[DFT-r2SCAN] amorphous InGaZnO₄, O atom (bonded to 2 In, 1 Ga and 1 Zn; 3.33 Å from the defect) at interstitial H (charge -1; as H on metal; nearest metals Zn at 1.6 Å, Zn at 1.8 Å, In at 2.7 Å, In at 2.7 Å and Zn at 3.2 Å) (remark: not checked against measurements; a learned potential made the glass; usually not the lowest form at this charge; includes a lasting rearrangement of the glass; without the cell's charged background, about 0.2 eV higher per unit of positive charge; with the core hole its sign may differ): initial-state O 1s binding-energy shift (relative to its element's mean in the defect-free film) = 0.21 eV, initial-state O 1s binding-energy shift (relative to the same atom without the defect) = 0.00 eV